Simulation summary

crystal; symmetry; system; method; remark; result
K₂SSe; No. 186; (0001) plane strained biaxially by +3%; DFT-HSE06; -; calculated lowest direct band-gap energy E_dir 2.226 eV
AgAu₂InSb; No. 156; -; PET-OMat-S (machine-learned potential); -; minimum optical phonon frequency ω_min at the Γ point (imaginary modes negative) 51.96 cm⁻¹
NiGe (nickel monogermanide); No. 129; (110) plane strained biaxially by -1.5%; PET-MAD-S 1.6 (machine-learned potential); -; "energy relative to the unstrained structure 6.072 meV atom⁻¹; direction-averaged in-plane stress σip (positive for tension) -5.143 GPa"
L12 Pt₃Sn; No. 221; (001) plane strained biaxially by +2%; rev-vdW-DF2; -; calculated VBM–CBM gap 0.00 eV
AlBa₄Mg; No. 123; in the Ba₄MgIn lattice; HISS; without LO-TO splitting; highest phonon wavenumber at q = 0 (without LO–TO splitting) 160 cm⁻¹
MgGeN₂ (magnesium germanium nitride); No. 122; (110) plane strained biaxially by -3.6%; HSE06+BSE; -; refractive index at 589 nm including excitonic effects 2.307
CaZn3SeTeS2; Pmm2; -; DFT-HSE06; -; bulk modulus B 54 GPa
Sc2NiAs; Amm2; -; PBEsol+DMFT; -; "largest persistent d-electron local moment in the paramagnet 0.054 μB; maximum short-time (τ = 0) d-shell moment 1.018 μB; mass enhancement m*/m 1.069"